First-principles data

When titanium monosulfide (P$\bar{6}$m2) is calculated with r²SCAN, the number of electrons in occupied 3d states per Ti atom is 3.0, the Ti 3d-band center vs. E$_F$ (occupied states) is -2.55 eV, the number of electrons in occupied 3p states per S atom is 4.6 and the S 3p-band center vs. E$_F$ (occupied states) is -5.27 eV.

When Sn$_2$Pa$_2$Se$_7$ (Imm2) is calculated with r²SCAN+rVV10, the number of electrons in occupied 6d states per Pa atom is 2.7, the number of electrons in occupied 5f states per Pa atom is 1.6, the protactinium 5f band centre (filled states only, valence band top at zero) is -1.67 eV, the number of electrons in occupied 5s states per Sn atom is 1.8, the tin 5s band centre (filled states only, valence band top at zero) is -5.70 eV and the number of electrons in occupied 5p states per Sn atom is 1.7.

We ran r²SCAN on Ga$_2$Pt$_7$Ca$_3$ (R$\bar{3}$m) and found that its number of electrons in occupied 5d states per Pt atom is 9.1, its Pt 5d-band center vs. E$_F$ (occupied states) is -3.37 eV, its number of electrons in occupied 4s states per Ga atom is 1.3, its Ga 4s-band center vs. E$_F$ (occupied states) is -7.32 eV, its number of electrons in occupied 4p states per Ga atom is 2.3 and its Ga 4p-band center vs. E$_F$ (occupied states) is -4.30 eV.

We ran r²SCAN+rVV10 on MgAgFrS$_2$ (Cmme) and found that its number of electrons in occupied 4d states per Ag atom is 9.8, its silver 4d band centre (filled states only, valence band top at zero) is -3.44 eV, its number of electrons in occupied 3p states per S atom is 5.3 and its sulfur 3p band centre (filled states only, valence band top at zero) is -1.94 eV.